According to DD-PBE0 on HSE06 geometries, a Mg dopant on an Al site next to a Mg dopant on an Al site (Mg_Al–Mg_Al) in sapphire (Al2O3) (spin-3/2 center with charge +1 and roughly C1 symmetry) (remark: the ground state is unsure) has a net spin on all the Al atoms of -0.05 electrons, a net spin on all the Mg atoms of 0.01 electrons and a net spin on all the O atoms of 3.04 electrons.